Relaxed structures from a DFT study of In on Ga's site at the Ga core of the Lomer edge dislocation in GaP (F-43m)

They can include metastable forms and reference structures, such as a clean host or a free molecule. Learned potentials proposed many of the starting structures, and made any amorphous part.

The defect in the dipole's cell (Ga279InP280, charge -2), relaxed in r2SCAN:
560
Lattice="19.1433 -19.3605 -1.9294 19.1434 19.3605 1.9258 0 0 15.4207" pbc="T T T"
Ga 19.16 -17.295 -0.003
P 21.18 -15.916 -0.003
P 17.376 -15.841 -0.002
Ga 19.665 -11.757 -0.001
Ga 23.49 -11.804 -0.001
Ga 15.91 -11.668 -0.002
Ga 12.145 -11.511 -0.001
P 25.484 -10.459 0
P 21.6 -10.376 -0.001
P 10.207 -10.254 -0.001
P 14.076 -10.259 -0.002
P 17.822 -10.33 -0.002
Ga 8.293 -6.413 -0.003
Ga 12.121 -6.412 -0.002
Ga 15.879 -6.307 -0.002
Ga 19.606 -6.216 -0.002
Ga 23.468 -6.201 -0.002
Ga 27.392 -6.146 -0.003
Ga 31.311 -6.147 -0.003
P 10.207 -5.16 -0.003
P 6.459 -5.018 -0.002
P 13.96 -5.024 -0.003
P 17.667 -4.839 -0.002
P 21.482 -4.823 -0.003
P 25.372 -4.774 -0.002
P 33.331 -4.773 -0.004
P 29.352 -4.699 -0.003
Ga 9.002 -1.184 -0.001
Ga 11.427 -1.213 0.023
Ga 5.317 -0.787 0.001
Ga 15.124 -0.807 0.015
Ga 1.456 -0.707 0
Ga 18.964 -0.708 -0.003
Ga 22.854 -0.663 -0.002
Ga 35.851 -0.663 -0.004
Ga 26.781 -0.584 -0.003
Ga 31.921 -0.583 -0.003
P 13.026 0.453 0.091
P 18.779 -18.641 1.925
Ga 17.597 -14.49 1.926
Ga 21.394 -14.549 1.925
P 23.404 -13.203 1.925
P 19.553 -13.121 1.925
P 15.837 -12.99 1.925
Ga 10.207 -8.965 1.926
Ga 14.07 -8.967 1.926
Ga 17.829 -8.992 1.925
Ga 21.61 -8.988 1.926
Ga 25.485 -9.03 1.927
P 8.272 -7.703 1.925
P 12.142 -7.703 1.926
P 15.95 -7.623 1.925
P 19.697 -7.586 1.925
P 23.54 -7.607 1.926
P 27.414 -7.582 1.925
Ga 10.198 -3.894 1.934
Ga 6.574 -3.71 1.927
Ga 13.847 -3.722 1.929
Ga 17.484 -3.487 1.93
Ga 21.305 -3.445 1.925
Ga 25.25 -3.368 1.925
Ga 33.453 -3.367 1.923
Ga 29.351 -3.252 1.923
P 11.96 -2.456 1.943
P 8.452 -2.426 1.926
P 4.913 -2.125 1.928
P 15.513 -2.142 1.937
P 19.298 -2.061 1.925
P 23.163 -2.031 1.926
P 35.542 -2.029 1.923
P 27.171 -1.925 1.924
P 31.532 -1.925 1.924
Ga 7.855 1.835 1.927
Ga 3.879 2.017 1.927
Ga 16.539 2.017 1.925
Ga 20.4 2.065 1.925
Ga 24.156 2.13 1.924
Ga 34.545 2.129 1.924
Ga 27.698 2.559 1.926
Ga 31.001 2.558 1.923
P 10.206 2.982 1.926
P 5.986 3.331 1.928
P 14.432 3.333 1.926
P 18.38 3.446 1.926
P 22.182 3.521 1.924
P 25.757 3.77 1.925
P 32.943 3.769 1.924
P 29.35 4.11 1.924
Ga 8.26 7.425 1.935
Ga 12.145 7.411 1.926
Ga 16.072 7.565 1.932
Ga 19.893 7.607 1.926
Ga 23.647 7.694 1.925
Ga 27.412 7.849 1.925
P 10.207 8.874 1.927
P 14.068 8.895 1.927
P 17.962 8.992 1.929
P 21.737 9.034 1.925
P 25.481 9.101 1.925
Ga 19.956 13.149 1.925
Ga 23.683 13.058 1.924
Ga 16.091 13.16 1.926
P 18.079 14.539 1.926
P 21.896 14.526 1.925
Ga 12.575 1.823 1.956
Ga 19.161 -17.294 3.852
P 21.181 -15.916 3.852
P 17.376 -15.841 3.853
Ga 19.667 -11.758 3.853
Ga 23.494 -11.807 3.852
Ga 15.91 -11.668 3.853
Ga 12.145 -11.512 3.853
P 25.49 -10.466 3.851
P 21.602 -10.378 3.853
P 10.207 -10.255 3.853
P 14.076 -10.261 3.853
P 17.823 -10.332 3.852
Ga 8.288 -6.419 3.857
Ga 12.121 -6.416 3.855
Ga 15.88 -6.311 3.855
Ga 19.608 -6.218 3.854
Ga 23.467 -6.2 3.852
Ga 27.393 -6.144 3.852
Ga 31.311 -6.145 3.852
P 10.201 -5.17 3.86
P 6.458 -5.02 3.854
P 13.96 -5.029 3.857
P 17.668 -4.844 3.856
P 21.481 -4.823 3.853
P 25.372 -4.773 3.853
P 33.331 -4.772 3.851
P 29.352 -4.696 3.852
Ga 8.998 -1.187 3.853
Ga 11.422 -1.193 3.856
Ga 5.319 -0.786 3.854
Ga 15.104 -0.791 3.857
Ga 1.458 -0.706 3.855
Ga 18.96 -0.708 3.852
Ga 22.851 -0.663 3.853
Ga 35.852 -0.662 3.851
Ga 26.778 -0.584 3.852
Ga 31.922 -0.583 3.852
P 7.425 0.516 3.854
P 12.996 0.508 3.873
P 3.516 0.671 3.855
P 16.903 0.67 3.853
P 20.782 0.719 3.854
P 24.653 0.811 3.852
P 34.049 0.81 3.852
P 28.232 1.286 3.854
P 30.467 1.285 3.851
Ga 10.207 4.45 3.854
Ga 6.15 4.716 3.855
Ga 14.268 4.717 3.853
Ga 18.165 4.813 3.853
Ga 21.96 4.871 3.852
Ga 25.657 5.089 3.852
Ga 33.043 5.088 3.851
Ga 29.35 5.353 3.852
P 8.247 5.967 3.854
P 12.168 5.965 3.853
P 16.155 6.161 3.854
P 20.005 6.243 3.852
P 23.72 6.371 3.852
P 27.419 6.568 3.852
P 31.281 6.568 3.852
Ga 10.208 10.321 3.855
Ga 14.071 10.327 3.855
Ga 17.952 10.379 3.855
Ga 21.731 10.373 3.853
Ga 25.488 10.394 3.852
P 23.611 11.742 3.852
P 12.145 11.778 3.855
P 16.017 11.753 3.854
P 19.865 11.781 3.854
Ga 18.256 15.917 3.853
Ga 22.084 15.885 3.853
P 20.264 17.302 3.853
P 18.779 -18.641 5.78
Ga 17.597 -14.49 5.781
Ga 21.394 -14.549 5.779
P 23.404 -13.202 5.779
P 19.553 -13.12 5.781
P 15.837 -12.99 5.78
Ga 10.206 -8.967 5.781
Ga 14.07 -8.97 5.781
Ga 17.831 -8.994 5.78
Ga 21.611 -8.989 5.78
Ga 25.486 -9.03 5.776
P 8.268 -7.71 5.781
P 12.142 -7.707 5.781
P 15.951 -7.628 5.781
P 19.698 -7.589 5.78
P 23.54 -7.607 5.779
P 27.414 -7.582 5.779
Ga 10.204 -3.884 5.781
Ga 6.575 -3.711 5.782
Ga 13.843 -3.717 5.781
Ga 17.48 -3.482 5.781
Ga 21.304 -3.445 5.78
Ga 25.249 -3.368 5.781
Ga 33.453 -3.367 5.779
Ga 29.351 -3.252 5.781
P 8.452 -2.426 5.781
P 11.964 -2.435 5.781
P 4.915 -2.125 5.782
P 15.506 -2.133 5.781
P 19.296 -2.061 5.78
P 23.162 -2.03 5.781
P 35.542 -2.029 5.778
P 27.17 -1.925 5.78
P 31.532 -1.925 5.78
Ga 7.858 1.833 5.782
Ga 12.56 1.833 5.781
Ga 3.882 2.018 5.782
Ga 16.535 2.018 5.78
Ga 20.398 2.066 5.781
Ga 24.155 2.13 5.78
Ga 34.545 2.13 5.779
Ga 27.698 2.559 5.781
Ga 31.001 2.558 5.778
P 10.208 2.982 5.781
P 5.989 3.331 5.782
P 14.427 3.332 5.781
P 18.378 3.446 5.781
P 22.181 3.521 5.78
P 25.757 3.77 5.78
P 32.943 3.769 5.779
P 29.35 4.11 5.78
Ga 8.269 7.413 5.782
Ga 12.146 7.411 5.781
Ga 16.067 7.556 5.781
Ga 19.892 7.606 5.78
Ga 23.646 7.693 5.779
Ga 27.412 7.849 5.779
P 10.208 8.872 5.781
P 14.068 8.894 5.782
P 17.957 8.987 5.78
P 21.736 9.033 5.78
P 25.48 9.1 5.778
Ga 23.682 13.057 5.78
Ga 16.091 13.16 5.781
Ga 19.957 13.151 5.781
P 18.078 14.539 5.781
P 21.896 14.527 5.781
Ga 19.16 -17.294 7.707
P 21.18 -15.916 7.707
P 17.376 -15.841 7.708
Ga 19.665 -11.758 7.708
Ga 23.491 -11.805 7.705
Ga 15.91 -11.668 7.708
Ga 12.145 -11.512 7.709
P 25.484 -10.459 7.703
P 21.6 -10.377 7.708
P 10.207 -10.255 7.71
P 14.076 -10.26 7.709
P 17.822 -10.331 7.708
Ga 8.288 -6.42 7.706
Ga 12.121 -6.416 7.707
Ga 15.88 -6.311 7.707
Ga 19.608 -6.218 7.706
Ga 23.468 -6.201 7.707
Ga 27.392 -6.146 7.707
Ga 31.311 -6.147 7.707
P 10.201 -5.17 7.703
P 6.458 -5.02 7.709
P 13.96 -5.029 7.705
P 17.669 -4.844 7.705
P 21.482 -4.824 7.707
P 25.372 -4.774 7.708
P 33.331 -4.773 7.706
P 29.352 -4.699 7.707
Ga 8.998 -1.187 7.709
Ga 11.422 -1.193 7.707
Ga 5.319 -0.786 7.71
Ga 15.104 -0.792 7.704
Ga 1.458 -0.706 7.71
Ga 18.96 -0.709 7.708
Ga 22.851 -0.663 7.708
Ga 35.852 -0.662 7.706
Ga 26.78 -0.584 7.707
Ga 31.921 -0.583 7.707
P 7.425 0.515 7.709
P 12.996 0.508 7.69
P 3.515 0.671 7.71
P 16.903 0.67 7.707
P 20.781 0.719 7.708
P 24.654 0.81 7.707
P 34.049 0.81 7.707
P 28.232 1.287 7.709
P 30.467 1.286 7.706
Ga 10.207 4.45 7.709
Ga 6.15 4.716 7.709
Ga 14.268 4.717 7.708
Ga 18.165 4.813 7.708
Ga 21.96 4.872 7.707
Ga 25.657 5.089 7.708
Ga 33.043 5.088 7.707
Ga 29.35 5.353 7.707
P 8.247 5.967 7.709
P 12.168 5.965 7.709
P 16.155 6.161 7.708
P 20.005 6.244 7.707
P 23.72 6.372 7.708
P 27.419 6.569 7.707
P 31.281 6.569 7.707
Ga 10.208 10.32 7.708
Ga 14.071 10.327 7.709
Ga 17.951 10.378 7.705
Ga 21.73 10.372 7.707
Ga 25.484 10.389 7.707
P 23.61 11.741 7.707
P 12.145 11.778 7.708
P 16.017 11.753 7.708
P 19.864 11.78 7.707
Ga 18.256 15.917 7.709
Ga 22.085 15.885 7.708
P 20.265 17.302 7.708
P 18.777 -18.642 9.635
Ga 17.594 -14.49 9.636
Ga 21.389 -14.549 9.634
P 23.397 -13.199 9.633
P 19.55 -13.12 9.636
P 15.835 -12.99 9.636
Ga 10.207 -8.965 9.637
Ga 14.069 -8.967 9.636
Ga 17.829 -8.992 9.636
Ga 21.609 -8.988 9.636
Ga 25.486 -9.031 9.634
P 8.272 -7.703 9.638
P 12.142 -7.703 9.637
P 15.95 -7.623 9.636
P 19.697 -7.586 9.635
P 23.54 -7.607 9.635
P 27.413 -7.583 9.634
Ga 10.198 -3.894 9.629
Ga 6.574 -3.71 9.636
Ga 13.848 -3.722 9.633
Ga 17.485 -3.487 9.631
Ga 21.306 -3.446 9.635
Ga 25.25 -3.368 9.635
Ga 33.453 -3.367 9.633
Ga 29.351 -3.252 9.633
P 11.96 -2.456 9.619
P 8.452 -2.427 9.636
P 4.913 -2.125 9.636
P 15.514 -2.142 9.624
P 19.298 -2.062 9.635
P 23.163 -2.031 9.635
P 35.541 -2.029 9.633
P 27.171 -1.925 9.634
P 31.532 -1.925 9.634
Ga 7.855 1.835 9.636
Ga 12.575 1.823 9.606
Ga 3.879 2.017 9.637
Ga 16.539 2.017 9.636
Ga 20.4 2.065 9.636
Ga 24.156 2.13 9.635
Ga 34.545 2.13 9.635
Ga 27.698 2.559 9.637
Ga 31.001 2.558 9.633
P 10.206 2.982 9.637
P 5.985 3.331 9.636
P 14.432 3.333 9.636
P 18.38 3.446 9.636
P 22.182 3.521 9.635
P 25.757 3.771 9.635
P 32.943 3.769 9.634
P 29.35 4.11 9.635
Ga 8.26 7.425 9.629
Ga 12.145 7.411 9.637
Ga 16.072 7.565 9.63
Ga 19.893 7.607 9.635
Ga 23.647 7.693 9.636
Ga 27.412 7.849 9.635
P 10.207 8.874 9.636
P 14.068 8.895 9.636
P 17.961 8.992 9.632
P 21.737 9.034 9.635
P 25.48 9.1 9.636
Ga 19.955 13.149 9.635
Ga 23.682 13.057 9.635
Ga 16.091 13.16 9.636
P 18.078 14.539 9.636
P 21.895 14.526 9.635
Ga 11.427 -1.213 11.54
Ga 15.123 -0.807 11.547
P 13.025 0.452 11.472
Ga 10.171 4.481 11.542
Ga 19.154 -17.295 11.563
P 21.169 -15.914 11.562
P 17.371 -15.841 11.564
Ga 19.665 -11.757 11.564
Ga 23.49 -11.805 11.562
Ga 15.909 -11.668 11.563
Ga 12.145 -11.511 11.564
P 25.485 -10.462 11.562
P 21.6 -10.377 11.563
P 10.207 -10.254 11.564
P 14.076 -10.259 11.564
P 17.822 -10.33 11.563
Ga 8.293 -6.413 11.566
Ga 12.122 -6.412 11.564
Ga 15.879 -6.307 11.564
Ga 19.606 -6.216 11.563
Ga 23.468 -6.201 11.562
Ga 27.392 -6.145 11.562
Ga 31.311 -6.146 11.562
P 10.207 -5.16 11.565
P 6.459 -5.018 11.565
P 13.96 -5.024 11.565
P 17.667 -4.84 11.563
P 21.482 -4.823 11.563
P 25.372 -4.773 11.563
P 33.331 -4.773 11.561
P 29.352 -4.697 11.562
Ga 9.002 -1.184 11.563
Ga 5.316 -0.787 11.563
Ga 1.456 -0.707 11.565
Ga 18.965 -0.708 11.563
Ga 22.854 -0.663 11.563
Ga 35.851 -0.662 11.561
Ga 26.78 -0.584 11.562
Ga 31.921 -0.584 11.562
P 7.419 0.514 11.562
P 3.512 0.67 11.565
P 16.91 0.669 11.562
P 20.787 0.718 11.563
P 24.656 0.81 11.562
P 34.048 0.81 11.562
P 28.233 1.286 11.564
P 30.467 1.285 11.561
Ga 6.138 4.719 11.56
Ga 14.283 4.733 11.556
Ga 18.169 4.814 11.563
Ga 21.962 4.871 11.563
Ga 25.658 5.089 11.563
Ga 33.042 5.088 11.562
Ga 29.35 5.353 11.562
P 8.226 5.987 11.555
P 12.164 5.963 11.566
P 16.166 6.175 11.555
P 20.008 6.244 11.562
P 23.721 6.372 11.563
P 27.419 6.569 11.563
P 31.281 6.569 11.562
Ga 10.207 10.321 11.564
Ga 14.071 10.326 11.565
Ga 17.95 10.377 11.563
Ga 21.73 10.373 11.563
Ga 25.488 10.394 11.564
P 23.61 11.741 11.563
P 12.145 11.777 11.564
P 16.017 11.753 11.564
P 19.864 11.779 11.563
Ga 18.256 15.916 11.564
Ga 22.083 15.884 11.563
P 20.264 17.302 11.563
P 18.777 -18.642 13.49
Ga 17.595 -14.49 13.491
Ga 21.389 -14.549 13.491
P 23.397 -13.199 13.492
P 19.55 -13.119 13.492
P 15.835 -12.989 13.491
Ga 10.207 -8.964 13.492
Ga 14.069 -8.967 13.491
Ga 17.829 -8.992 13.491
Ga 21.609 -8.988 13.491
Ga 25.486 -9.031 13.49
P 8.272 -7.704 13.492
P 12.142 -7.702 13.492
P 15.95 -7.623 13.491
P 19.697 -7.586 13.491
P 23.54 -7.607 13.491
P 27.413 -7.582 13.49
Ga 10.212 -3.876 13.492
Ga 6.577 -3.708 13.492
Ga 13.844 -3.712 13.491
Ga 17.48 -3.48 13.491
Ga 21.305 -3.445 13.49
Ga 25.25 -3.368 13.491
Ga 33.453 -3.367 13.489
Ga 29.351 -3.253 13.491
P 8.456 -2.423 13.492
P 11.969 -2.424 13.492
P 4.915 -2.124 13.492
P 15.509 -2.131 13.491
P 19.298 -2.061 13.49
P 23.163 -2.031 13.491
P 35.542 -2.029 13.488
P 27.171 -1.926 13.49
P 31.532 -1.925 13.49
Ga 7.799 1.841 13.492
In 12.447 1.865 13.492
Ga 3.863 2.018 13.493
Ga 16.559 2.021 13.49
Ga 20.409 2.066 13.491
Ga 24.161 2.13 13.49
Ga 34.542 2.129 13.49
Ga 27.7 2.559 13.491
Ga 31.001 2.558 13.488
P 10.054 3.06 13.492
P 5.954 3.341 13.492
P 14.509 3.389 13.491
P 18.397 3.448 13.492
P 22.19 3.522 13.491
P 25.76 3.771 13.491
P 32.942 3.769 13.489
P 29.351 4.11 13.49
Ga 8.263 7.422 13.492
Ga 12.144 7.412 13.492
Ga 16.068 7.558 13.492
Ga 19.893 7.606 13.49
Ga 23.647 7.694 13.491
Ga 27.412 7.849 13.49
P 10.206 8.874 13.492
P 14.067 8.893 13.492
P 17.958 8.988 13.49
P 21.736 9.033 13.491
P 25.481 9.101 13.491
Ga 19.956 13.149 13.491
Ga 23.683 13.058 13.491
Ga 16.092 13.16 13.491
P 18.079 14.539 13.491
P 21.896 14.526 13.491
P 7.419 0.514 15.422
P 3.512 0.67 15.421
P 16.91 0.669 15.419
P 20.786 0.718 15.419
P 24.656 0.809 15.418
P 34.048 0.809 15.418
P 28.233 1.287 15.419
P 30.468 1.286 15.416
Ga 10.171 4.481 15.441
Ga 6.138 4.719 15.424
Ga 14.283 4.733 15.426
Ga 18.169 4.814 15.42
Ga 21.962 4.872 15.418
Ga 25.658 5.089 15.418
Ga 33.042 5.088 15.417
Ga 29.35 5.353 15.418
P 8.226 5.987 15.429
P 12.164 5.963 15.418
P 16.166 6.175 15.429
P 20.008 6.245 15.419
P 23.721 6.372 15.418
P 27.42 6.569 15.418
P 31.281 6.569 15.418
Ga 10.207 10.321 15.42
Ga 14.071 10.326 15.419
Ga 17.951 10.376 15.418
Ga 21.73 10.373 15.418
Ga 25.488 10.393 15.418
P 23.61 11.741 15.418
P 12.145 11.777 15.419
P 16.017 11.753 15.419
P 19.864 11.779 15.419
Ga 18.256 15.916 15.419
Ga 22.085 15.885 15.418
P 20.265 17.302 15.418
